Q: What does PET-MAD-S 1.6 (machine-learned potential) give for monoclinic Tl₃NSeS₂ (Cm) (remark: doubtful: it relaxed to a cell whose proportions differ from the given one's by over 8%)?
A: The transverse speed of sound in a polycrystal is 0.973 km/s and the elastic Debye temperature is 111.9 K.

Task: estimate the DFT-PBE result for rhombohedral HgCdTe₂(112̄0) surface (R3m) (t_film = 7.0 Å).
Answer: electron affinity 4.1 eV

Task: estimate the SevenNet-l3i5 (machine-learned potential) result for trigonal Be₃MgO₄ (P3m1).
Answer: lowest optical phonon at the zone centre (negative if imaginary) 122.5 cm⁻¹

Task: estimate the LAK result for a film, in (101) orientation, of GeO₂ (t ≈ 7 Å, outermost O atoms replaced with Se).
Answer: ionization energy 5.5 eV

Task: estimate the DFT-r2SCAN result for the (100) surface of TiVO4 (I-4m2) (5.6 Å film) (remark: doubtful).
Answer: ionization energy 5.1 eV

Q: What does SCAN give for tetragonal CoRu₂Mo (P4/mmm)?
A: The density of states within about 0.4 eV of the Fermi level is 0.791 states/eV per atom.

Task: estimate the DFT (LDA) result for a film, in (101̄0) orientation, of CoRe₃ (t ≈ 9 Å, outermost Re atoms replaced with W).
Answer: mean distance to the nearest neighbour 2.577 Å, height between the outermost atoms 7.418 Å and distance from a replaced site to the nearest atom of the rest of the film 2.548 Å

Task: estimate the DFT-PBE result for orthorhombic Al₄NbTi (Amm2).
Answer: volume 16 Å³ per atom

Task: estimate the DFT-PBE result for orthorhombic Hf₂CuNaSe₅ (Cmcm).
Answer: formation energy -1.2 eV per atom

Q: What does PET-OMat-S (machine-learned potential) give for cubic CuAl₃ (Pm3̄m)?
A: The bulk modulus is 106 GPa.

Q: What does HSE06@PBE give for the (100) surface of Cd3SSe2 (Imm2) (6.5 Å film)?
A: The electron affinity is 3.9 eV.

Task: estimate the PET-OMat-S+D3(BJ) (machine-learned potential) result for InGaAlSb2As (Pm).
Answer: shear modulus (Hill average) 26.19 GPa, Young's modulus (Hill average) 67.24 GPa, highest zone-centre vibration of the computed cell 331.4 cm⁻¹, energy of mixing from InGaAlAs3 and InGaAlSb3 in the Pm structure 26.54 meV/atom, Poisson's ratio (Hill average) 0.284 and Vickers hardness (empirical estimate) 3.955 GPa

Task: estimate the DFT (LDA) result for a nanosheet of 2H-SnS₂ (4 ML).
Answer: ionization energy 6.8 eV
In experiments on SnS2 (P-3m1), the ionisation energy is 6.44 eV (single crystal, 300 K, slight surface contamination, possible band bending, XPS).

Task: estimate the DFT-r2SCAN result for a neutral N vacancy (site 1 of 3) in GaAl5N6 (P31m) (36-atom cell).
Answer: mean outward shift of the defect site's first shell of neighbours -0.040 Å and largest shift of a host atom 0.084 Å

Task: estimate the MACE-MPA-0 (machine-learned potential) result for tetragonal Ti₂CaBaO₆ (I4̄2m).
Answer: volume 12 Å³ per atom

Q: What does DFT-PBEsol give for Bi substituting for Si (site 1 of 3) in Ge3Si3N8 (Pm) (1 in 6) (remark: doubtful)?
A: The substitution energy is 7.3 eV.

Q: What does RPBE give for tetragonal InAlLi₂Se₄ (I4̄)?
A: The electron effective mass is 0.29 electron masses.

Q: What does DFT-PBE give for a neutral Ge_Si center in zinc-blende SiGe (F4̄3m) (supercell of 32 atoms, under silicon-rich conditions) (remark: doubtful: it includes the strain energy of another functional's geometry)?
A: The formation energy is 0.0 eV.

Task: estimate the PBE+D3(BJ) result for Li2ReCl6 (R-3).
Answer: volume 21 Å³ per atom

Task: estimate the DFT (LDA) result for a Si_Ga center (site 2 of 3) in monoclinic AlGaSb₂ (Pm) (1 of 6 replaced) (remark: doubtful: it includes the strain energy of another functional's geometry).
Answer: substitution energy 1.2 eV

Q: What does rigid-ion Morse (force field) give for trigonal ZnMgO₂(112̄0) surface (P3m1) (t_film = 8.2 Å)?
A: The surface energy is 1.3 J/m².

Q: What does DFT-PBEsol give for rhombohedral Na₄O₁₂I₃Br (R3) (remark: doubtful)?
A: The electron effective mass is 2.32 electron masses.

Q: What does DFT (LDA) give for YTaBr7Cl (P1)?
A: The volume is 29 Å³ per atom.

Q: What does DFT-PBEsol give for GaP?
A: The highest zone-centre vibration of the computed cell is 359.3 cm⁻¹.